According to HISS, A15 Ti₃Pd has a volume per atom of 15.9 Å³ per atom.
According to PET-OMAD-S (machine-learned potential), CaZnAl (Imma, No. 74) has a shear modulus (VRH average) of 34.28 GPa, a Young's modulus (Voigt–Reuss–Hill average) of 84.42 GPa, a polycrystalline Poisson's ratio ν (Hill average) of 0.231, a longitudinal wave speed c_L in a polycrystal of 5.156 km s⁻¹, an aggregate shear-wave velocity V_S of 3.049 km s⁻¹ and a Debye temperature derived from elastic moduli of 371.2 K.
At the HSE level, ScHfIr₂ (Cmmm, No. 65) shows a calculated E_gap of 0.00 eV.
At the GGA-PBEsol level, In₂Ge₂Ga₂Te₅Se (Amm2, No. 38) (remark: doubtful: the cell and its end members may not have kept one structure) shows a formation energy referenced to the I4mm phases of InGeGaTe₃ and InGeGaSe₃ of 14.16 meV atom⁻¹.
At the r²SCAN level, SOCl₂ (P2₁/m, No. 11) (under 4 GPa pressure) shows a calculated direct gap E_g,dir of 3.662 eV.
According to DFT-LDA, bromellite (BeO) ((10-10) biaxial strain, ε = +2%) has a strain energy E_s of 8.404 meV atom⁻¹ and a mean in-plane stress σ_∥ (positive = tensile) of 9.835 GPa.
According to r²SCAN, In₃GaP₃Sb (Pmm2, No. 25) (remark: doubtful: the gap is so narrow that the bands may be inverted) has a direction-averaged hole mass m_h (harmonic mean) of 0.345 mₑ.
At the r²SCAN level, LaScIn₄ (P6/mmm, No. 191) shows a density of 6.946 g/cm^3, a mean nearest-neighbor separation of 3.041 angstrom, an a of 4.964 angstrom, a unit cell dimension c of 7.204 angstrom and an average In-site bond length (3 nearest neighbors) of 2.866 angstrom.